Formula	Symmetry	System	Theory	Remark	Surface energy [J/m2]
MnP-type nickel monosilicide	Pnma	(100) surface, 7.8 Å thick layer	PET-OMat-S (machine-learned potential)	-	2.0
In3AlGaAs5	Cm	(010) surface, 6.3 Å film	DFT (PBEsol)	-	0.7
W$_6$C$_5$	C2/m	(110) surface, 4.4 Å thick layer	DFT (PBE)	doubtful: it includes the strain energy of another functional's geometry	2.5
InCuAgPd	P3m1	(11$\bar{2}$0) surface, 4.6 Å thick layer	PW91	doubtful: it includes the strain energy of another functional's geometry	1.0
Ti$_2$Zr	P6/mmm	(10$\bar{1}$0) surface, 8.1 Å thick layer	DFT (PBE)	doubtful: it includes the strain energy of another functional's geometry	2.0
CoMnAs2	Pmn21	(100) surface, 3.4 Å film	DFT (PBE)	-	0.6
MoWSi$_4$	C2/m	(100) surface, 7.8 Å thick layer	SevenNet-0 (machine-learned potential)	-	1.2
In2MoO6	P42/mnm	(001) surface, 14.4 Å film	PET-MAD-S 1.6 (machine-learned potential)	-	1.4
AlN	Fm-3m	(110) surface, 7.2 Å film	PBE+D4	doubtful: it includes the strain energy of another functional's geometry	3.8
Nb$_2$MgO$_5$	Cmcm	(001) surface, 9.8 Å thick layer	DFT (PBEsol)	-	0.7
LiAlO2	P41212	(001) surface, 9.4 Å film	revTPSS	doubtful: it includes the strain energy of another functional's geometry	1.6
NaLiC2	Imm2	(100) surface, 6.1 Å film	DFT (PBE)	-	0.3